Simulation summary

hydroxylated monoclinic HfO2(-111), with 2.3 terminal OH and 2.3 bridging OH per nm², surface Hf atom (bonded to 6 O, and to O of the adsorbate; 1.9 Å below the adsorbate-free surface's top heavy atom; one of 2 alike) beside intact adsorbed CoCp(CO)2, coverage 0.76 per nm²
functional: PBEsol ΔSCF on r2SCAN+rVV10 geometries
remark: its lab check passed, but had no case like this; a bond of the surface opens; less sure, as electrons probably drifted into a level that the hole pulls down; less sure for a transition metal in a compound
core-level Hf 4f7/2 binding-energy shift (relative to the substrate's own line): 0.14 eV

low-cristobalite SiO2 (101) facet terminated by single silanols at 4.9/nm², Hf atom (in C12H15HfO; bonded to O and 10 C, and to O of the surface) of the adsorbed product of the step O-Hf(MeCp)2(OMe)* + H2O + H2O → O-Hf(MeCp)2(OH)* + MeOH + H2O (earlier: Hf(MeCp)2Me(OMe) binds at O-H and loses Me as CH4), coverage 0.61 per nm²
functional: r2SCAN ΔSCF on r2SCAN+rVV10 geometries
remark: not checked against measurements; the product may have lower forms; less sure for a transition metal in a compound
core-level Hf 4f7/2 binding-energy shift (relative to Hf bonded to O and 11 C in gaseous Hf(MeCp)2Me(OMe)): 1.11 eV
initial-state part of the Hf 4f7/2 shift (relative to Hf bonded to O and 11 C in gaseous Hf(MeCp)2Me(OMe)): 1.61 eV
final-state (screening) part of the Hf 4f7/2 shift (relative to Hf bonded to O and 11 C in gaseous Hf(MeCp)2Me(OMe)): -0.50 eV